Simulation summary

According to DFT (PBEsol), Y2V2AlSb (Amm2) (remark: not the ground state) has a volume of 21.2 Å³/atom.